DFT results

Within DFT (PBEsol), the (100) face of Sn4Cu (P4/nbm) (t_film = 12.6 Å) (remark: doubtful: this method may have relaxed the cell to another structure than the given one) is found to have a density of states within about 0.2 eV of the Fermi level of 0.455 states/eV per atom.
The (100) face of Pt2FeZr5 (Pbam) (t_film = 10.7 Å) was studied in HSE06 hybrid DFT, where its density of states within about 0.2 eV of the Fermi level equals 0.549 states/eV per atom.
Within DFT (PBEsol), the (100) face of BiInMg2 (Pmmn) (t_film = 10.6 Å) (remark: doubtful: the cells may differ in a second way, such as a distortion that only some of them made, so their differences needn't come from the stated change) is found to have a density of states within about 0.2 eV of the Fermi level of 0.436 states/eV per atom.
Within DFT (PBEsol), a (10-10) slab of AlCu5 (approximately 8 Å in thickness, {11-20}-oriented in the parent hexagonal frame, cobalt in place of the outermost copper) is found to have a density of states within about 0.2 eV of the Fermi level of 0.905 states/eV per atom, a spin polarisation near the Fermi level of -61.39 % and a largest spin moment on one atom of 1.588 μB.
A (010) slab of Zn5Pd (~12 Å thick) was studied in DFT (PBEsol), where its density of states within about 0.2 eV of the Fermi level equals 0.266 states/eV per atom.
Within r2SCAN meta-GGA, a (001) slab of In4RuLa (ca. 15 Å thick, in the ordered crystal's own setting, outermost In sites occupied by Al) (remark: doubtful: the average over energy may be far from the value at the Fermi level itself, and can even change the other way) is found to have a density of states within about 0.2 eV of the Fermi level of 0.463 states/eV per atom.
The (10-11) face of Sn4AuPd2 (R-3m) (t_film = 11.2 Å) was studied in vdW-DF-cx, where its density of states within about 0.2 eV of the Fermi level equals 0.326 states/eV per atom.
The (001) surface of LaSc2Ga4 (Immm) (8.8 Å film) was studied in vdW-DF-C09, where its density of states within about 0.2 eV of the Fermi level equals 0.542 states/eV per atom.
The (10-10) face of FeMnSi (P-62m) (t_film = 5.5 Å) was studied in r2SCAN meta-GGA, where its density of states within about 0.2 eV of the Fermi level equals 0.549 states/eV per atom, its spin polarisation near the Fermi level equals -32.45 % and its largest spin moment on one atom equals 3.633 μB.
The (11-20) face of Sn2InPd2Au (P-3m1) (t_film = 6.8 Å) was studied in HSE06 hybrid DFT, where its density of states within about 0.2 eV of the Fermi level equals 0.330 states/eV per atom.
The (11-20) face of Co3Mn3Si2 (R3m) (t_film = 9.8 Å) was studied in r2SCAN meta-GGA, where its density of states within about 0.2 eV of the Fermi level equals 0.289 states/eV per atom, its spin polarisation near the Fermi level equals 63.72 % and its largest spin moment on one atom equals 3.939 μB.
Within HISS, the (111) face of In2Sc6N (Fm-3m) (t_film = 20.6 Å) is found to have a density of states within about 0.2 eV of the Fermi level of 0.736 states/eV per atom.
The (10-11) face of Ga6Hf10C (P-31m) (t_film = 8.7 Å) was studied in HSE06 hybrid DFT, where its density of states within about 0.2 eV of the Fermi level equals 0.607 states/eV per atom.
Within DFT (PBEsol), the (110) face of InLaMgSr (F-43m) (t_film = 11.2 Å) is found to have a density of states within about 0.2 eV of the Fermi level of 0.881 states/eV per atom.
Within DFT (PBEsol), the (010) face of NiCoGe2 (Pmn2_1) (t_film = 5.3 Å) is found to have a density of states within about 0.2 eV of the Fermi level of 1.019 states/eV per atom.
The (100) face of GaAgAu2Ba (I-4m2) (t_film = 8.9 Å) was studied in r2SCAN+SOC (remark: doubtful), where its density of states within about 0.2 eV of the Fermi level equals 0.416 states/eV per atom.